Calculated properties

When the neutral Sb vacancy (VSb) (next to 2 Ca, 2 Hf and 6 Sb) in tetragonal Ag2HfCaSb4 (space group No. 99) (calculated in a cell of 32 atoms) is calculated with DFT (PBEsol), the mean radial displacement of the defect's first coordination shell (positive outward) is -0.057 Å and the max. displacement of host atoms is 0.173 Å.

We ran TM on the (101) facet of tetragonal PdYAs2 (space group No. 129) (11.1 Å thick layer) and found that its electronic DOS in a window of about ±0.2 eV centered on the Fermi energy is 0.577 states/eV per atom.

We ran DFT (PBEsol) on MgC2 (space group P42/mnm) and found that its calculated largest eigenvalue gap in the neighborhood of the Fermi level is 2.321 eV and its calculated gap between the highest occupied and lowest unoccupied levels is 2.321 eV.

When the (100) facet of tetragonal Sn2AgMgSr (space group No. 119) (9.2 Å thick layer) is calculated with DFT (PBEsol), the surface formation energy is 0.84 J/m^2.